Computed values

An O atom (bonded to 1 In and 3 Zn; 2.87 Å from the defect) at an O vacancy holding two H (charge +2; as one H on metal and a hydroxyl; the missing O was bonded to 1 Ga and 3 Zn; nearest metals Zn at 1.8 Å, Zn at 1.9 Å, Ga at 2.2 Å, Zn at 2.9 Å and Ga at 3.3 Å) in a-InGaZnO (In:Ga:Zn = 1:3:2) was studied in HSE06 on r2SCAN geometries (remark: such values missed their lab check; a learned potential made the glass), where its ¹⁷O QCC (C_Q) equals 2.91 MHz.
An O atom (bonded to 2 In and 1 Ga; 2.70 Å from the defect) at an O vacancy with one H 2.5 Å away (charge -1; as H on metal; the missing O was bonded to 4 In; the metals nearest to the vacant site are In at 1.9 Å, In at 2.0 Å, In at 2.0 Å, In at 2.4 Å and In at 3.7 Å) in a-InGaZnO (In:Ga:Zn = 4:1:1) was studied in HSE06 on r2SCAN geometries (remark: such values missed their lab check; a learned potential made the glass; the structure isn't a minimum in HSE06; it may ionize in a larger cell; metals trap two of the electrons, and in HSE06 such forms are almost never as stable as charge +1; includes a lasting rearrangement of the glass), where its ¹⁷O QCC (C_Q) equals 6.37 MHz.
An O atom (bonded to 3 Ga; 3.26 Å from the defect) at interstitial H (charge -1; as a hydroxyl; nearest metals Ga at 2.4 Å, Ga at 2.4 Å, Ga at 2.6 Å, Ga at 2.6 Å and Ga at 2.6 Å) in amorphous Ga2O3 (a-Ga2O3) was studied in r2SCAN (remark: such values missed their lab check; a learned potential made the glass; metals trap two of the electrons; includes a lasting rearrangement of the glass), where its ¹⁷O QCC (C_Q) equals 5.17 MHz and its asymmetry parameter η of the electric field gradient tensor equals 0.25.
An O atom (bonded to 2 In and 1 Ga; 3.65 Å from the defect) at an O vacancy holding one H (charge +1; as H on metal; the missing O was bonded to 3 In and 1 Ga; nearest metals Ga at 2.0 Å, In at 2.1 Å, In at 2.2 Å, In at 2.4 Å and In at 3.6 Å) in non-crystalline In-Ga oxide of metal composition In:Ga = 3:1 was studied in r2SCAN (remark: such values missed their lab check; a learned potential made the glass), where its ¹⁷O QCC (C_Q) equals 4.35 MHz and its asymmetry parameter η of the electric field gradient tensor equals 0.18.
Within HSE06 on r2SCAN geometries, an O atom (bonded to 1 In, 1 Ga and 1 Zn; 3.14 Å from the defect) at an O vacancy (charge 0; the missing O was bonded to 2 In and 1 Ga; nearest metals Ga at 1.5 Å, In at 1.7 Å, In at 2.2 Å, Ga at 3.3 Å and Ga at 3.5 Å) in a-InGaZnO (In:Ga:Zn = 1:1:2) (remark: such values missed their lab check; a learned potential made the glass) is found to have a ¹⁷O QCC (C_Q) of 5.39 MHz.
Within LAK on r2SCAN geometries, an O atom (bonded to 1 In and 3 Zn; 3.55 Å from the defect) at an O vacancy holding one H (charge -1; as H on metal; the missing O was bonded to 4 Zn; nearest metals Zn at 1.8 Å, Zn at 1.8 Å, Zn at 2.0 Å, Zn at 2.1 Å and Zn at 2.9 Å) in non-crystalline In-Zn oxide of metal composition In:Zn = 1:2 (remark: such values missed their lab check; a learned potential made the glass; it may ionize in a larger cell; metals trap two of the electrons, and in HSE06 such forms are almost never as stable as charge +1) is found to have a ¹⁷O QCC (C_Q) of -0.96 MHz.
An O atom (bonded to 1 In and 2 Ga; 3.84 Å from the defect) at an O vacancy holding one H (charge +1; as H on metal; the missing O was bonded to 1 In and 2 Ga; nearest metals Ga at 1.8 Å, Ga at 1.9 Å, In at 2.1 Å, Ga at 3.0 Å and Ga at 3.3 Å) in non-crystalline In-Ga oxide of metal composition In:Ga = 1:2 was studied in HSE06 on r2SCAN geometries (remark: such values missed their lab check; a learned potential made the glass), where its ¹⁷O QCC (C_Q) equals 5.56 MHz.
Within LAK on r2SCAN geometries, an O atom (bonded to 3 In and 1 Zn at 1.94 to 2.30 Å) in amorphous In-Zn oxide (In:Zn = 2:1) (defect-free, quenched sample 3) (remark: such values missed their lab check; a learned potential made the glass; the sign means little, as η is near 1) is found to have a ¹⁷O QCC (C_Q) of 2.17 MHz.